DFT results

the CaHfNi2(110) surface (P4/mmm, no. 123) (4.5 Å thick layer) was studied in PET-OMat-S (machine-learned potential), where its γ_surf equals 0.95 J m⁻².
Within WC, Mn2MoWPt2Ni2 (Fmmm, no. 69) (remark: doubtful: it includes the strain energy of another functional's geometry) is found to have a mixing energy relative to MnMoPtNi and MnWPtNi in the Pmmm structure of -0.339 meV atom⁻¹.
Ti2Nb4Ni9 (Cm, no. 8) was studied in hybrid DFT (HSE06) (remark: doubtful: it includes the strain energy of another functional's geometry), where its heat of formation equals -0.12 eV per atom.
the Ti4RhPd(110) surface (P4/mmm, no. 123) (8.6 Å thick layer) was studied in PET-MAD-S 1.6 (machine-learned potential), where its γ_surf equals 2.17 J m⁻².
A N substitutional on O (next to 2 Nb) in K3Nb2BiO9 (P-3m1, no. 164) (sublattice concentration 1/18) was studied in vdW-DF-cx, where its net spin magnetic moment per cell equals 1 μ_B and its largest atomic spin magnetic moment equals 0.720 μ_B.
Within DFT (r2SCAN), an As substitutional on Se in ordered MgSe0.25Te0.75 (R3m, no. 160) (sublattice concentration 1/4) is found to have a net spin magnetic moment per cell of 1 μ_B and a largest atomic spin magnetic moment of 0.303 μ_B.
Y substituting for Bi in rhombohedral BiAlO3 (R3c) (1 in 8) was studied in r2SCANh, where its theoretical widest band gap in the vicinity of the Fermi level equals 4.217 eV and its theoretical energy gap between occupied and unoccupied states equals 4.217 eV.
The (110) surface of Tl2TiCl2Br4 (C2/m) (11.5 Å film) was studied in DFT (r2SCAN), where its electron affinity equals 5.05 eV.
the Ta4C2N(11-20) surface (R-3m, no. 166) (6.2 Å thick layer) was studied in DFT (LDA) (remark: doubtful: it includes the strain energy of another functional's geometry), where its γ_surf equals 3.73 J m⁻².
Ti3Ta (Imm2) was studied in hybrid DFT (HSE06) (remark: doubtful: it includes the strain energy of another functional's geometry), where its heat of formation equals 0.08 eV per atom.
Within hybrid DFT (HSE06), a Sc substitutional on Ti in TiMo4 (R-3m, no. 166) (sublattice concentration 1/7) is found to have a substitution energy of 1.07 eV.
A neutral Sc antisite on the Hf site in ScHf2B6 (P-31m, no. 162) (27-atom supercell, elemental reference states) was studied in DFT (LDA) (remark: doubtful: it includes the strain energy of another functional's geometry), where its formation energy equals 0.62 eV.
the CoIn8(10-10) surface (P-62m, no. 189) (6.7 Å thick layer) was studied in DFT (LDA) (remark: doubtful: it includes the strain energy of another functional's geometry), where its γ_surf equals 0.67 J m⁻².
A neutral Co antisite on the Si site in TaCoSi (Pnma, no. 62) (cell size N_atoms = 24) was studied in DFT (r2SCAN), where its density of states within about 0.4 eV of the Fermi energy equals 0.540 states/eV per atom.
Within r2SCAN+SOC, a Mg substitutional on In in Ca2Zn2In (P4/mbm, no. 127) (sublattice concentration 1/6) is found to have a density of states within about 0.4 eV of the Fermi energy of 0.557 states/eV per atom.
Sn2GeSSe5 (Cm, no. 8) was studied in rev-vdW-DF2, where its bulk modulus K equals 34 GPa.